Calculated properties

With LAK on r2SCAN geometries, we obtain for a Ga atom (neighbours O at 1.80, 1.81 and 1.82 Å; nearest metal Zn at 2.96 Å; 1.92 Å from the defect) at an O vacancy (charge +1; the missing O was bonded to 2 In, 1 Ga and 1 Zn; nearest metals Zn at 1.7 Å, Ga at 1.9 Å, In at 2.3 Å, In at 2.7 Å and Zn at 3.8 Å) in amorphous InGaZnO4 of low density (5.53 g/cm³) (remark: a learned potential made the glass; this form is never the stable one in HSE06) a N_s↑ − N_s↓ in the atom's PAW sphere of 0.007 electrons, an atomic p spin population (PAW sphere) of 0.028 electrons and an on-site d spin population (PAW sphere) of 0.014 electrons.
With LAK on r2SCAN geometries, we obtain for an In atom (neighbours O at 2.08, 2.09, 2.14 and 2.31 Å; H at 2.07 Å; nearest metal Ga at 2.95 Å; 1.93 Å from the defect) at an O vacancy holding one H (charge 0; as H on metal; the missing O was bonded to 1 In and 2 Ga; nearest metals Ga at 1.9 Å, In at 1.9 Å, Ga at 2.1 Å, Ga at 3.1 Å and Ga at 3.6 Å) in amorphous oxide with a metal composition of In:Ga:Zn = 2:3:1 (remark: a learned potential made the glass; this form is never the stable one in HSE06) a N_s↑ − N_s↓ in the atom's PAW sphere of 0.041 electrons, an atomic p spin population (PAW sphere) of 0.028 electrons and an on-site d spin population (PAW sphere) of 0.006 electrons.
With r2SCAN, we obtain for a Ga atom (neighbours O at 1.87, 1.92, 1.99 and 2.21 Å; nearest metal Ga at 2.89 Å; 1.8 Å from the defect) with the most spin in its sphere at an O vacancy (charge +1; the missing O was bonded to 2 Ga and 1 Zn; nearest metals Ga at 1.8 Å, Zn at 2.0 Å, Ga at 2.7 Å, Ga at 3.5 Å and Ga at 3.6 Å) in amorphous gallium-zinc oxide (1:1 Ga:Zn) (remark: a learned potential made the glass; this form is never the stable one in HSE06) a N_s↑ − N_s↓ in the atom's PAW sphere of 0.138 electrons, an atomic p spin population (PAW sphere) of 0.117 electrons and an on-site d spin population (PAW sphere) of 0.002 electrons.
With r2SCAN, we obtain for a Ga atom (neighbours O at 1.86, 1.87, 1.87 and 1.89 Å; H at 1.95 Å; nearest metal Ga at 2.72 Å; 1.95 Å from the defect) at an O vacancy holding two H (charge +1; as two H on metals; the missing O was bonded to 2 Ga and 2 Zn; nearest metals Ga at 2.2 Å, Zn at 2.4 Å, Ga at 2.4 Å, Zn at 2.6 Å and Ga at 3.6 Å) in amorphous gallium-zinc oxide (2:1 Ga:Zn) (remark: a learned potential made the glass; this form is never the stable one in HSE06) a N_s↑ − N_s↓ in the atom's PAW sphere of -0.008 electrons, an atomic p spin population (PAW sphere) of -0.005 electrons and an on-site d spin population (PAW sphere) of 0.014 electrons.
With LAK on r2SCAN geometries, we obtain for a Zn atom (neighbours O at 1.88, 1.93, 1.98 and 2.07 Å; nearest metal Zn at 2.74 Å; 4.34 Å from the defect) at interstitial H (charge 0; as H on metal; nearest metals Zn at 1.7 Å, Zn at 2.0 Å, Zn at 2.5 Å, In at 2.6 Å and Zn at 3.0 Å) in amorphous oxide with a metal composition of In:Ga:Zn = 5:1:6 (remark: a learned potential made the glass; the structure isn't a minimum in HSE06; this form is never the stable one in HSE06) a N_s↑ − N_s↓ in the atom's PAW sphere of -0.002 electrons, an atomic p spin population (PAW sphere) of 0.004 electrons and an on-site d spin population (PAW sphere) of 0.018 electrons.
With r2SCAN, we obtain for a Ga atom (neighbours O at 1.85, 1.85 and 1.89 Å; nearest metal Zn at 2.61 Å; 2.51 Å from the defect) with the most spin in its sphere at an O vacancy holding one H (charge 0; as H on metal; the missing O was bonded to 2 Ga and 1 Zn; nearest metals Ga at 1.9 Å, Ga at 2.0 Å, Ga at 2.5 Å, Zn at 2.5 Å and Zn at 3.1 Å) in amorphous Ga-Zn oxide (Ga:Zn = 1:5) (remark: a learned potential made the glass; this form is never the stable one in HSE06) a N_s↑ − N_s↓ in the atom's PAW sphere of 0.091 electrons, an atomic p spin population (PAW sphere) of 0.107 electrons and an on-site d spin population (PAW sphere) of 0.006 electrons.
Calculations on an In atom (neighbours O at 2.06, 2.11, 2.13, 2.18 and 2.22 Å; nearest metal Zn at 2.99 Å; 3.53 Å from the defect) at an O vacancy (charge +1; the missing O was bonded to 3 In and 1 Zn; nearest metals In at 2.3 Å, Zn at 2.5 Å, In at 2.5 Å, In at 2.6 Å and In at 3.0 Å) in amorphous In-Ga-Zn oxide (In:Ga:Zn = 1:3:6) with r2SCAN (remark: a learned potential made the glass; it may ionize in a larger cell; this form is never the stable one in HSE06) yield a N_s↑ − N_s↓ in the atom's PAW sphere of 0.004 electrons, an atomic p spin population (PAW sphere) of 0.000 electrons and an on-site d spin population (PAW sphere) of 0.000 electrons.
Calculations on an H atom (neighbours Ga at 1.65 Å (which has 5 O), Ga at 1.81 Å (3 O); nearest O at 2.45 and 2.54 Å) at an O vacancy holding one H (charge 0; as H on metal; the missing O was bonded to 3 Ga; nearest metals Ga at 1.7 Å, Ga at 1.8 Å, Ga at 1.9 Å, Ga at 3.3 Å and Ga at 3.3 Å) in amorphous Ga2O3 with HSE06 on r2SCAN geometries (remark: a learned potential made the glass; this form is never the stable one in HSE06) yield a N_s↑ − N_s↓ in the atom's PAW sphere of 0.024 electrons.
With r2SCAN, we obtain for a Ga atom (neighbours O at 1.81, 1.85, 1.91 and 1.98 Å; nearest metal Zn at 2.95 Å; 2.09 Å from the defect) at an O vacancy (charge +1; the missing O was bonded to 2 Ga and 1 Zn; nearest metals Ga at 1.8 Å, Ga at 2.1 Å, Zn at 2.4 Å, Ga at 2.8 Å and Ga at 3.2 Å) in amorphous Ga-Zn oxide (Ga:Zn = 5:1) (remark: a learned potential made the glass; this form is never the stable one in HSE06) a N_s↑ − N_s↓ in the atom's PAW sphere of 0.009 electrons, an atomic p spin population (PAW sphere) of 0.005 electrons and an on-site d spin population (PAW sphere) of 0.003 electrons.
With LAK on r2SCAN geometries, we obtain for an In atom (neighbours O at 2.11, 2.13, 2.19 and 2.19 Å; nearest metal Zn at 3.05 Å; 1.94 Å from the defect) with the most spin in its sphere at an O vacancy (charge +1; the missing O was bonded to 3 In; nearest metals In at 1.9 Å, In at 2.2 Å, In at 2.9 Å, Zn at 3.1 Å and Zn at 3.2 Å) in amorphous indium-zinc oxide (1:5 In:Zn) (remark: a learned potential made the glass; it may ionize in a larger cell; this form is never the stable one in HSE06) a N_s↑ − N_s↓ in the atom's PAW sphere of 0.063 electrons, an atomic p spin population (PAW sphere) of 0.048 electrons and an on-site d spin population (PAW sphere) of 0.010 electrons.
Calculations on an O atom (neighbours Ga at 1.84 Å (which has 4 O), Ga at 1.88 Å (3 O), Zn at 2.03 Å (4 O), Zn at 2.37 Å (5 O); 2.85 Å from the defect) at an O vacancy (charge +1; the missing O was bonded to 1 In, 1 Ga and 2 Zn; nearest metals Ga at 1.6 Å, Zn at 1.8 Å, In at 2.6 Å, Zn at 2.8 Å and Ga at 3.4 Å) in amorphous oxide with a metal composition of In:Ga:Zn = 1:3:2 with r2SCAN (remark: a learned potential made the glass; this form is never the stable one in HSE06) yield a N_s↑ − N_s↓ in the atom's PAW sphere of 0.006 electrons and an atomic p spin population (PAW sphere) of 0.054 electrons.
With r2SCAN, we obtain for an O atom (neighbours Ga at 1.82 Å (which has 4 O), In at 2.21 Å (4 O), In at 2.24 Å (6 O); 4.9 Å from the defect) at an O vacancy holding one H (charge 0; as H on metal; the missing O was bonded to 1 In and 2 Ga; nearest metals Ga at 1.9 Å, Ga at 1.9 Å, Zn at 3.0 Å, Ga at 3.1 Å and Ga at 3.2 Å) in amorphous oxide with a metal composition of In:Ga:Zn = 1:2:1 (remark: a learned potential made the glass; this form is never the stable one in HSE06) a N_s↑ − N_s↓ in the atom's PAW sphere of 0.007 electrons and an atomic p spin population (PAW sphere) of 0.047 electrons.
With LAK on r2SCAN geometries, we obtain for an O atom (neighbours Ga at 1.85 Å (which has 3 O), Ga at 1.85 Å (4 O), Zn at 2.02 Å (4 O); 5.17 Å from the defect) at an O vacancy holding one H (charge 0; as H on metal; the missing O was bonded to 2 Ga and 2 Zn; nearest metals Ga at 1.8 Å, Zn at 2.6 Å, Zn at 2.8 Å, Zn at 3.3 Å and Ga at 3.4 Å) in amorphous gallium-zinc oxide (1:2 Ga:Zn) (remark: a learned potential made the glass; this form is never the stable one in HSE06) a N_s↑ − N_s↓ in the atom's PAW sphere of 0.004 electrons and an atomic p spin population (PAW sphere) of 0.060 electrons.
With HSE06 on r2SCAN geometries, we obtain for an In atom (neighbours O at 2.09, 2.11, 2.17, 2.20 and 2.23 Å; nearest metal In at 3.06 Å; 4.45 Å from the defect) at an O vacancy (charge +1; the missing O was bonded to 2 In and 2 Zn; nearest metals Zn at 2.0 Å, In at 2.1 Å, In at 2.3 Å, Zn at 2.5 Å and In at 3.2 Å) in amorphous oxide with a metal composition of In:Ga:Zn = 1:1:2 (remark: a learned potential made the glass; this form is never the stable one in HSE06) a N_s↑ − N_s↓ in the atom's PAW sphere of 0.005 electrons, an atomic p spin population (PAW sphere) of 0.002 electrons and an on-site d spin population (PAW sphere) of 0.000 electrons.
Calculations on an In atom (neighbours O at 2.04, 2.07, 2.12 and 2.14 Å; nearest metal In at 3.26 Å; 2.08 Å from the defect) with the most spin in its sphere at an O vacancy (charge +1; the missing O was bonded to 3 In; nearest metals In at 2.1 Å, In at 2.1 Å, In at 2.1 Å, Ga at 3.5 Å and In at 3.8 Å) in amorphous oxide with a metal composition of In:Ga:Zn = 3:1:1 with r2SCAN (remark: a learned potential made the glass; this form is never the stable one in HSE06) yield a N_s↑ − N_s↓ in the atom's PAW sphere of 0.039 electrons, an atomic p spin population (PAW sphere) of 0.035 electrons and an on-site d spin population (PAW sphere) of 0.013 electrons.